Within DFT-PBE, RbSiBO$_{4}$ (F$\bar{4}$3m, No. 216) is found to have a magnetic moment per atom of 0.00 μ_B/atom.

K2CrP2 (Ibam) was studied in hybrid DFT (HSE06), where its calculated band-gap energy equals 0.71 eV.